DFT results

| Formula | Symmetry | Case | Functional | Remark | Result |
|---|---|---|---|---|---|
| amorphous SiO2 with 4.1 OH/nm² | - | band of the C-H stretch of CH bonded to two C and Ru (4 modes per cell) at the reacting site before the step O-H* + O-Ru(EtCp)* → (O)2Ru* + EtCpH (earlier: Ru(EtCp)(dmpd) binds at O-H and loses dmpd as Hdmpd; dmpd = 2,4-dimethylpentadienyl), 1.5 nm² surface cell | r2SCAN+rVV10 | such values missed their lab check in r2SCAN+rVV10; one small patch, and a learned potential made the glass | harmonic frequency ω of the band's lowest-frequency mode 3195 cm⁻¹; highest harmonic frequency in the band 3221 cm⁻¹ |
| reaction MoO2Br2* + SiH3* → MoO2Br* + SiH3Br* on the Si-terminated Mo5Si3(110) surface | - | - | harmonic transition-state theory on rev-vdW-DF2 | this method missed its lab check on barriers; a much lower path may exist; further bonds break past the saddle | log10 of the forward rate constant in s⁻¹ at 200 °C, per site at unit coverages -9.1; log10 of the forward rate constant in s⁻¹ at 300 °C, per site at unit coverages -5.1; log10 of the forward rate constant in s⁻¹ at 400 °C, per site at unit coverages -2.3; log10 of the reverse rate constant in s⁻¹ at 300 °C, per site at unit coverages -3.7 |
| CO adsorbed on fluorinated MgO(111) with 13.1 bridging F per nm² | - | molecular adsorbate, areal density 1.09 nm⁻² | ωB97M-V//r2SCAN+rVV10 | not checked against measurements | E_slab+ads − E_slab − E_ads,free -0.10 eV |
| hafnium on the boron site in freestanding monolayer h-BN | - | - | r2SCAN+rVV10 with spin–orbit coupling | the conduction band edge is a weakly bound state; such values missed their lab check | (+/0) thermodynamic transition level below the conduction band edge 3.83 eV |
| protonolysis reaction YCl3 + (CH3)3CNH2 → Y((CH3)3CNH)Cl2 + HCl in the gas phase | - | - | ωB97X-D3(BJ) | - | r(Y–N) for the bond formed in the first product 2.11 Å; Mayer bond order between the newly bonded Y and N atoms in the first product 0.91; Y Hirshfeld charge (first product) 0.75 e; newly formed H–Cl bond distance in product 2 1.28 Å; second-product Mayer bond order for the newly created H–Cl bond 0.99 |
| β-silicon nitride | - | magnesium–aluminum complex (Mg_Si–Al_Si), ground-state configuration in each charge state | HSE06 | the supercell may bias an open shell's anisotropy; not checked against measurements | Fermi level above EV at which the stable charge state changes between 0 and -1, for a hydrostatic volume change of -1.5% 0.529 eV; Fermi level above EV at which the stable charge state changes between 0 and -1, for a hydrostatic volume change of +1.5% 0.527 eV; CTL (0/-1) referenced to the valence band edge, -2% in-plane biaxial strain on (001) 0.548 eV; CTL (0/-1) referenced to the valence band edge, +2% in-plane biaxial strain on (001) 0.518 eV; ε(0/-1) − E_VBM for the lowest-energy orientation under [100] uniaxial stress at -1% strain 0.549 eV; ε(0/-1) − E_VBM for the lowest-energy orientation under [100] uniaxial stress at +1% strain 0.568 eV |
| interstitial Pt in amorphous HfO2 | - | -1 charge state, Fermi level at the middle of the gap, averaged over supercells using the most stable site in each | r2SCAN+rVV10 on r2SCAN geometries | not checked against measurements; a learned potential made the glass; the glass settled further in some cells | insertion energy relative to bulk Pt 3.40 eV; solution energy referenced to the isolated Pt atom -2.71 eV |
| wurtzite aluminum nitride | P6_3mc, #186 | vacancy–calcium complex (v_N–Ca_Al), charge 0, atom: Al with 3 N at 1.85 to 1.90 Å, 1.9 Å from the defect | r²SCAN | the vacancy's electrons may be shared out unevenly | ground-state partial charge on aluminum from Bader analysis 1.79 e; defect-induced change in the Bader charge on aluminum -0.61 e |
| zinc-blende SiGe | F-43m | Au on Si's site, an ordered alloy, net spin 2 μB at charge +1 and 1 μB at charge 0 | HISS + one-dimensional multiphonon theory with HSE06 coupling | the spin is unsure; from an extrapolated curve; such values missed their lab check badly, and real capture can be far faster | direct multiphonon-emission cross section for valence-band hole capture at room temperature, q = 0 2.5e-14 cm² |
| short-circuited TaN(111)/Hf0.5Zr0.5O2(001)/TaN(111) capacitor with a polar Pca2_1 film and Ta-terminated electrodes | - | 8 cation planes thick, ordered alloy, rock-salt TaN strained to fit the film, abrupt single-domain model, polarization counted from cubic fluorite, with 1/2 H added for each outermost cation at its top interface, at the top electrode | TASK on r2SCAN+rVV10 geometries | the same calculation in r2SCAN+rVV10 missed its lab check; an electrode reconstructed; includes any change in the interface's bonding | change in electron Schottky barrier height on polarization reversal (P away from minus toward the electrode) 0.06 eV |
| a-SiBCN containing 8 at.% H (Si28B24N54C8H10 cell) | - | reaction Si-N + HBr → Si-Br + H-N of one molecule with one Si-N bond, at one representative 1.69 Å Si–N bond, attacked Si coordinated by 3 N and 1 C, leaving N by 1 H and 2 Si at 110° and 123° to that bond | PBE0-D3(BJ) on r2SCAN+rVV10 geometries | the same calculation in r2SCAN+rVV10 missed its lab check on reaction energies; the glass is a bond-switching model; other bonds change too; this glass's gap and easiest reactions may be those of defects; the molecule splits at another bond first | ΔEr with respect to the isolated gas molecule and the empty glass host (exothermic if < 0) 3.22 eV |
| the gas-phase reaction CoCp(CO)2 + Si(OH)(OSiH3)3 → Co(OH)(CO)2 + Si(OSiH3)3(cyclo[CHCHCHCHCH]) | - | second reactant: a molecular model of a lone silanol; surface modeled: silica | ωB97X-D3(BJ) | another of the model's groups binds in the highest saddle, which may lie too low | activation entropy at 298 K and 1 bar relative to the separated reactants on the singlet surface -254.9 J/(mol K); ZPVE term in the enthalpy barrier for the singlet channel with respect to infinitely separated reactants 4.1 kJ/mol |